Q: What does PBE0-D3(BJ) give for the gas-phase reaction Mn(EtCp)2 → Mn(EtCp) + EtCp (remark: a ground state's spin is unsure)?
A: The r_min(Mn–C), leaving ligand, reactant is 2.065 angstrom, the maximum Mn–C bond distance to the dissociating ligand in the undissociated reactant is 2.164 angstrom, the total Wiberg-Mayer bond order to the dissociating ligand is 1.44, the net Bader charge on the leaving group in the reactant is -0.46 e and the bond snapping energy (electronic, unrelaxed fragments) is 360 kJ mol⁻¹.